Computed values

* TaSn2/4H-SiC(0001) Schottky contact: r²SCAN with HSE06 band edges (remark: this method failed its lab check) electron barrier 0.61 eV, hole barrier 2.53 eV
* tetragonal TiAl3(112)/trigonal La2O3(01-11) interface: r²SCAN+rVV10 (remark: this method failed a lab check: work of separation) work of separation 1.30 J/m²
* Nb3Au2/In2AsP(110) Schottky contact: r²SCAN with HSE06 band edges (remark: this method failed its lab check) electron barrier 0.03 eV, hole barrier 0.72 eV
* PtSi(001)/Si(001) interface with In substituted for Si, 0.84×10¹⁴ per cm²: r2SCAN (remark: an idealized interface; this method failed its lab check) segregation energy (from the interior of Si) -1.79 eV, segregation energy (from the interior of PtSi) -0.53 eV, partition energy (inside PtSi less inside Si) -1.25 eV
* CuPd(110)/NiSi(011) (MnP type) interface: r²SCAN+rVV10 spacing 1.60 Å
* ScPt/In2AsP(110) Schottky contact: r2SCAN interface energy 0.10 J/m²
* cubic FeCo(110)/cubic Fe3Al(110) interface: r²SCAN+rVV10 work of separation 5.47 J/m², shortest distance across 2.43 Å, contact potential 0.16 eV
* monolayer HfSe2 on Mo(100): r²SCAN+rVV10 unrelaxed work of separation 2.108 J/m², spacing 1.813 Å, work function of the contact 3.915 eV, change of vacuum level on adding the sheet 0.881 eV
* Cmc21 Ag2GeS3(100) on I41/a HfGeO4(112): r²SCAN+rVV10 work of separation 0.48 J/m², shortest distance across 2.26 Å, interface dipole -0.60 eV
* I4/mmm TaNi2(110) on Cmc21 HfGeTe4(010): r²SCAN+rVV10 (remark: this method failed a lab check: work of separation) work of separation 1.80 J/m²
* junction between Ga0.5Al0.5N and GaN grown on GaN(0001): HSE06 + SOC electron barrier from the first layer into the second -0.567 eV, calculated first layer's gap 4.121 eV, calculated second layer's gap 3.223 eV
* CaGe2/AlGaN2(0001) Schottky contact: r²SCAN with HSE06 band edges (remark: this method failed its lab check) electron barrier 1.67 eV, hole barrier 2.51 eV
* monolayer MoTe2 on TiN(110): r²SCAN+rVV10 unrelaxed work of separation 1.147 J/m², spacing 2.633 Å, work function of the contact 3.074 eV, change of vacuum level on adding the sheet 0.958 eV
* tetragonal CuPN2(101)/cubic ZnSe2(100) interface: r²SCAN+rVV10 work of separation 1.33 J/m², shortest distance across 1.92 Å, interface dipole -0.05 eV
* YPd3/β-Ga2O3(-201) Schottky contact: r2SCAN interface energy -0.13 J/m²
* crystalline Mo3HfN4 gate on ZrO2, with 7 O/nm² at the interface: r2SCAN (remark: a learned potential made the glass) work function of the parted electrode 5.053 eV
* LaPt2 on c-BN(001): r2SCAN interface energy 3.21 J/m²
* cubic Pt(111) on top of orthorhombic ZrO2(110): r²SCAN+rVV10 with HSE06 band edges (remark: this method failed a lab check: a barrier's change between two metals on one substrate) electron barrier 2.73 eV, hole barrier 2.77 eV
* HfSi2/ZnS(001) Schottky contact: r2SCAN interface energy 0.06 J/m²
* La(111)/TaC(110) (rock salt type) interface: r²SCAN+rVV10 work of separation 4.14 J/m², work of adhesion (at most twice the metal's surface energy) 1.70 J/m², contact angle 0 degrees, spacing 2.18 Å
* cubic LuPd(100)/TiO2(100) [P42/mnm] interface: r²SCAN+rVV10 shortest distance across 2.08 Å, interface dipole -1.74 eV
* Sc5Si3 on Si(001), with segregated Ga: r2SCAN interface energy 0.74 J/m²
* Al(111) on Al2O3(01−12) (corundum structure): r²SCAN+rVV10 (remark: this method failed a lab check: a work of adhesion's change between two substrates) work of separation 1.24 J/m², work of adhesion (at most twice the metal's surface energy) 1.24 J/m², contact angle 78 degrees; vs experimental value: Al on Al2O3: work of adhesion 0.95 J/m² (liquid metal, at metal's melting point)
* RuGa/AlGaN2(0001) Schottky contact: r2SCAN interface energy 1.88 J/m²